{"compound": "Pd3Mg2Li3Ge3", "space_group": "P3m1", "system": "wavelength: 532, thickness: 10", "method": "PBEsol", "minimum principal-axis plasma energy ħω_p,min [eV]": 4.72, "second-largest principal plasma energy ħω_p as a fraction of the largest": 1, "width of the transparency window above the lowest plasmon [eV]": 0.00, "532 nm reflectivity [%]": 56, "localised surface plasmon Q factor (−ε_1/ε_2) for 532 nm light": 1.27, "L*": 83}
{"compound": "Pt2Na2B", "space_group": "P4/mbm", "system": "wavelength: 633, thickness: 10", "method": "PBEsol", "minimum principal-axis plasma energy ħω_p,min [eV]": 3.88, "second-largest principal plasma energy ħω_p as a fraction of the largest": 1, "width of the transparency window above the lowest plasmon [eV]": 0.16, "633 nm reflectivity [%]": 24, "localised surface plasmon Q factor (−ε_1/ε_2) for 633 nm light": 0.00, "L*": 60}
{"compound": "Ag44O15", "space_group": "P-42m", "system": "wavelength: 555, thickness: 200", "method": "r²SCAN", "minimum principal-axis plasma energy ħω_p,min [eV]": 0.35, "second-largest principal plasma energy ħω_p as a fraction of the largest": 1, "555 nm reflectivity [%]": 12, "localised surface plasmon Q factor (−ε_1/ε_2) for 555 nm light": 0.00, "L*": 45, "CIELAB a*": 17}
{"compound": "2H-TaS2", "method": "r²SCAN", "minimum principal-axis plasma energy ħω_p,min [eV]": 1.27, "solar absorptance of a flat surface [%]": 69, "localised surface plasmon Q factor (−ε_1/ε_2) for 633 nm light": 0.00, "633 nm reflectivity [%]": 22, "luminous transmittance in daylight (10 nm film) [%]": 72}
{"compound": "HgPdNb6", "space_group": "Pm-3", "system": "wavelength: 633, thickness: 10", "method": "r²SCAN", "minimum principal-axis plasma energy ħω_p,min [eV]": 3.65, "633 nm reflectivity [%]": 64, "localised surface plasmon Q factor (−ε_1/ε_2) for 633 nm light": 0.22, "L*": 84, "CIELAB a*": 0.00, "color coordinate b*": 0.00}
{"compound": "Zr4ON4", "space_group": "I4/m", "method": "r²SCAN", "minimum principal-axis plasma energy ħω_p,min [eV]": 3.28, "solar absorptance of a flat surface [%]": 52, "localised surface plasmon Q factor (−ε_1/ε_2) for 633 nm light": 0.37, "633 nm reflectivity [%]": 56}
{"compound": "Lu3H2Br4", "space_group": "P-3m1", "method": "r²SCAN+rVV10", "minimum principal-axis plasma energy ħω_p,min [eV]": 0.12, "solar absorptance of a flat surface [%]": 72, "localised surface plasmon Q factor (−ε_1/ε_2) for 633 nm light": 0.00, "633 nm reflectivity [%]": 17, "daylight transmission through a film of thickness 10 nm [%]": 71}
{"compound": "ThSbTe2", "space_group": "Cmcm", "system": "wavelength: 800, thickness: 10", "method": "PBEsol", "minimum principal-axis plasma energy ħω_p,min [eV]": 0.58, "800 nm reflectivity [%]": 50, "localised surface plasmon Q factor (−ε_1/ε_2) for 800 nm light": 0.00, "L*": 74, "CIELAB a*": 0.00, "color coordinate b*": 4}
{"compound": "NiSiTe", "space_group": "F-43m", "system": "wavelength: 633, thickness: 10", "method": "PBEsol", "minimum principal-axis plasma energy ħω_p,min [eV]": 2.26, "second-largest principal plasma energy ħω_p as a fraction of the largest": 1, "633 nm reflectivity [%]": 68, "localised surface plasmon Q factor (−ε_1/ε_2) for 633 nm light": 0.34, "L*": 85, "CIELAB a*": -1}
{"compound": "Ti2Pb3Br4", "space_group": "P-3m1", "method": "r²SCAN", "minimum principal-axis plasma energy ħω_p,min [eV]": 0.26, "solar absorptance of a flat surface [%]": 41, "localised surface plasmon Q factor (−ε_1/ε_2) for 633 nm light": 0.31, "633 nm reflectivity [%]": 58, "luminous transmittance in daylight (10 nm film) [%]": 33}
{"compound": "AlMg4B", "space_group": "P6/mmm", "system": "wavelength: 250, thickness: 10", "method": "PBE", "minimum principal-axis plasma energy ħω_p,min [eV]": 4.87, "250 nm reflectivity [%]": 74, "localised surface plasmon Q factor (−ε_1/ε_2) for 250 nm light": 2.36, "L*": 91, "CIELAB a*": 1, "color coordinate b*": 0.00}
{"compound": "RhSr3Si", "space_group": "P4/nmm", "system": "wavelength: 633, thickness: 10", "method": "PBEsol", "minimum principal-axis plasma energy ħω_p,min [eV]": 1.51, "second-largest principal plasma energy ħω_p as a fraction of the largest": 1, "633 nm reflectivity [%]": 61, "localised surface plasmon Q factor (−ε_1/ε_2) for 633 nm light": 0.72, "L*": 79, "CIELAB a*": 0.00}
{"compound": "CaAgO2", "space_group": "Cmme", "method": "r²SCAN+rVV10", "minimum principal-axis plasma energy ħω_p,min [eV]": 1.34}
{"compound": "SnPdMg", "space_group": "P6_3mc", "system": "wavelength: 633, thickness: 10", "method": "PBEsol", "minimum principal-axis plasma energy ħω_p,min [eV]": 6.27, "633 nm reflectivity [%]": 64, "localised surface plasmon Q factor (−ε_1/ε_2) for 633 nm light": 0.49, "L*": 83, "CIELAB a*": 2, "color coordinate b*": 5}
{"compound": "Cd4Pd5Si", "space_group": "P4/mmm", "system": "wavelength: 633, thickness: 10", "method": "PBEsol", "minimum principal-axis plasma energy ħω_p,min [eV]": 5.59, "633 nm reflectivity [%]": 64, "localised surface plasmon Q factor (−ε_1/ε_2) for 633 nm light": 0.79, "L*": 80, "CIELAB a*": 3, "color coordinate b*": 11}
{"compound": "AlIn3Pt2", "space_group": "I-42d", "system": "wavelength: 633, thickness: 10", "method": "PBEsol", "minimum principal-axis plasma energy ħω_p,min [eV]": 7.01, "second-largest principal plasma energy ħω_p as a fraction of the largest": 0.97, "633 nm reflectivity [%]": 80, "localised surface plasmon Q factor (−ε_1/ε_2) for 633 nm light": 2.26, "L*": 82, "CIELAB a*": 12}